Computed values

compound, system, theory, remark, C_Q(⁷¹Ga) [MHz]
non-crystalline InGaZnO₄, "Ga atom (bonded to 5 O at 1.89 to 2.07 Å), quenched structure 1, no defects", LAK on r²SCAN geometries, such values missed their lab check; a learned potential made the glass, -21.2